First-principles data

Be1 Li3 Mn2 P3 [Cm] by r2SCAN+rVV10 → volume 15.6 Å³ per atom